We ran r2SCAN+D3(BJ) on tellurium dichloride (#136) and found that its electron effective mass m* is 0.65 mₑ.
When Zn5SSe3Te (#44) (-1.5% (001) biaxial strain) is calculated with LDA, the electron effective mass m* is 0.10 mₑ.
When Rb2TeCl3Br3 (#160) (uniaxially strained by +1.5% along [11-20]) is calculated with PBEsol (remark: doubtful), the electron effective mass m* is 0.47 mₑ.
When PZT 50/50 (#107) ((001) in-plane biaxial strain of -2.4%, no out-of-plane cell relaxation) is calculated with LDA (remark: doubtful), the electron effective mass m* is 0.73 mₑ.
When Na2K2PBr (#99) is calculated with PBE (remark: doubtful: the gap is so narrow that the bands may be inverted), the electron effective mass m* is 0.12 mₑ.
When Al4PAs2Sb (#6) is calculated with revPBE (remark: doubtful), the electron effective mass m* is 0.17 mₑ.
We ran PBE on Cs5RbBr6 (P2/m) (-1.6% uniaxial strain along [100]) and found that its electron effective mass m* is 0.33 mₑ.
We ran PBEsol on a nanosheet of aluminum monoselenide (uniaxial strain of -0.75% parallel to the shortest primitive vector) and found that its electron effective mass m* is 0.34 mₑ.
When a nanosheet of PbHgSe2 (lead mercury selenide) (+0.75% equibiaxial in-plane strain) is calculated with GLLB-SC, the electron effective mass m* is 0.06 mₑ.
We ran LDA on ScInN2 (scandium indium nitride) (#123) (remark: doubtful) and found that its electron effective mass m* is 0.30 mₑ.
When Ba2SrSn3O9 (barium strontium tin oxide) (#164) is calculated with LDA, the electron effective mass m* is 0.13 mₑ.
When unstrained InGaZnO4 (amorphous) is measured, the electron mass is 0.34 m_e. We ran PBEsol on IGZO (#160) (-1% (0001) biaxial strain) and found that its electron effective mass m* is 0.19 mₑ.